Rh(acac)(CO)₂_ad → Rh(CH₃C(O)CHC(CH₂)O)(CO)₂_ad + H_ad on rhodium (211) bearing 7.3 preadsorbed CO per nm², 1.78 nm² cell, acac: acetylacetonate by harmonic transition-state theory on optB88-vdW//rev-vdW-DF2 (remark: the same calculation in rev-vdW-DF2 missed its lab check on clean surfaces' barriers; the barrier may be too high, as the path starts above the reactants' lowest state; may be too fast, as any rise to the separated fragments isn't counted) → log10 k_fwd (s⁻¹) at 200 °C 5.0, log10 k_fwd (s⁻¹) at 300 °C 6.2, log10 k_fwd (s⁻¹) at 400 °C 7.1, log10(reaction probability per collision from the gas) at 300 °C, site blocking by the layer ignored 0.0
formation of cyclo[CCCHCHCHCH]* and H* from cyclo[CCHCHCHCHCH]* on the Ir(100) facet by harmonic transition-state theory on optB88-vdW//rev-vdW-DF2 (remark: the same calculation in rev-vdW-DF2 missed its lab check on barriers) → log10 k_fwd (s⁻¹) at 200 °C 10.4, log10 k_fwd (s⁻¹) at 300 °C 10.9, log10 k_fwd (s⁻¹) at 400 °C 11.3, log10(k_rev/s⁻¹) at 300 °C, per site at unit coverages 6.9
the reaction Ru(Me-amd)2(CO)2* + O* → Ru(CH3NC(CH3)NCH2)(Me-amd)(CO)2* + OH* on Ru(0001) precovered with 7.5 O per nm², 1.59 nm² cell, Me-amd: N,N'-dimethylacetamidinate by harmonic transition-state theory on rev-vdW-DF2 (remark: this method missed its lab check on clean surfaces' barriers; may be too fast, as any rise to the separated fragments isn't counted) → 200 °C forward rate constant per site at unit coverages, log10(k/s⁻¹) -3.6, 300 °C forward rate constant per site at unit coverages, log10(k/s⁻¹) -0.8, 400 °C forward rate constant per site at unit coverages, log10(k/s⁻¹) 1.2